DFT results

Within HSE06 on r2SCAN+rVV10 geometries, a slab model of the orthorhombic Pca21 ZrO$_2$ (001) surface (free-standing, 6 cation layers) (polar axis c, with 2 × (OH⁻ added on the positive face and H⁺ added on the negative face) per 27 Å² cell, faces named by its polarization as cut) (remark: not checked against measurements; the film left that phase as it relaxed, and what it became depends on the search; sensitive to the arrangement of H; the k-mesh can miss a band edge) is found to have an ionisation energy E$_I$ on the P+ side of 7.91 eV, an ionization energy of the negative polar surface of 7.91 eV, an electron affinity (EA) on the face with positive polarisation charge of 2.55 eV, an electron affinity (negative polarization face) of 2.55 eV and a calculated energy band gap (counting any surface states) of 5.36 eV.
Within r2SCAN+rVV10, a slab model of the orthorhombic Pca21 HfO$_2$ (110) surface (free-standing, 8 cation layers) (polar axis c, with 1 NH3 taken up on each face per 36 Å² cell) (remark: not checked against measurements; sensitive to the arrangement of H; the k-mesh can miss a band edge) is found to have a VBM depth below the mean vacuum level of the two faces of 5.75 eV, a depth of the conduction band minimum below the vacuum level, averaged over both faces of 1.48 eV and a calculated energy band gap (counting any surface states) of 4.28 eV.
an isolated slab with 12 metal-atom layers built from bulk P21/c Hf$_{0.5}$Zr$_{0.5}$O$_2$ in the (110) orientation (Hf and Zr in alternate planes, bare) was studied in r2SCAN+rVV10 (remark: not checked against measurements; the k-mesh can miss a band edge), where its ionization potential (IP) at the face with the higher vacuum level equals 5.97 eV, its ionisation potential referenced to the lower of the two faces' vacuum levels equals 5.86 eV, its electron affinity E$_{ea}$ of the termination with the higher vacuum energy equals 1.91 eV, its electron affinity χ at the face with the lower vacuum level equals 1.80 eV and its calculated energy band gap (counting any surface states) equals 4.06 eV.